DFT results

We ran rVV10 on Sn3HfSSe7 in Cm and found that its energy of formation is -0.56 eV/atom.
When rhombohedral BaCu<sub>4</sub>As<sub>2</sub> in R-3m, rhombohedral ((0001)-plane biaxial strain: +0.8%) is calculated with LDA, the density of states within about 0.2 eV of the Fermi level is 0.230 states/eV per atom.
We ran PET-OMat-S (machine-learned potential) on hexagonal PtCu<sub>6</sub>Ga in P-6m2, hexagonal and found that its elastic constant C44 is 35.82 GPa, its Poisson's ratio (Hill average) is 0.370, its longitudinal speed of sound in a polycrystal is 4.357 km/s, its transverse speed of sound in a polycrystal is 1.977 km/s and its elastic Debye temperature is 283.8 K.
We ran PET-OMat-S (machine-learned potential) on rhombohedral Pb<sub>4</sub>SnS<sub>2</sub>Se<sub>3</sub> in R3m, rhombohedral and found that its energy of formation is -0.53 eV/atom.
We ran PET-MAD-S 1.6 (machine-learned potential) on monoclinic La<sub>6</sub>Bi<sub>3</sub>PTe<sub>2</sub> in C2/m, monoclinic and found that its volume is 34.4 Å³/atom.
We ran PBEsol on monoclinic Sn<sub>2</sub>BiGaSe<sub>2</sub>S<sub>3</sub> in Cm, monoclinic and found that its mean distance from the Ga site to its 6 nearest neighbours is 2.723 Å.
When rhombohedral MoAsF<sub>6</sub> in R-3, rhombohedral is calculated with HSE06, the net moment is 0.38 μB/atom.
When trigonal WTeO<sub>6</sub> in P-3, trigonal is calculated with PBEsol (remark: doubtful: two programs disagree under PBEsol), the hole mass (harmonic mean over directions) is 5.355 m_e.
We ran r2SCAN on monoclinic Sr<sub>2</sub>ZrSnO<sub>6</sub> in C2/m, monoclinic (in the Sr<sub>2</sub>ZrTiO<sub>6</sub> lattice) and found that its mean distance to the nearest neighbour is 2.114 Å and its mean distance from the Sn site to its 6 nearest neighbours is 2.026 Å.
When orthorhombic Mo<sub>2</sub>Pd<sub>3</sub>Au<sub>3</sub> in Pmmn, orthorhombic is calculated with PBEsol, the density of states within about 0.4 eV of the Fermi level is 1.047 states/eV per atom, the spin polarisation near the Fermi level is 5.76 % and the largest spin moment on one atom is 0.588 μB.
When C9H9ClO3 in P21 (at 2 GPa) is calculated with r2SCAN, the hole mass (harmonic mean over directions) is 2.042 m_e.
We ran rev-vdW-DF2 on monoclinic ordered WSe<sub>1.25</sub>Te<sub>0.75</sub> in Cm, monoclinic (+2.4% [010] uniaxial strain) and found that its calculated smallest direct gap is 1.060 eV.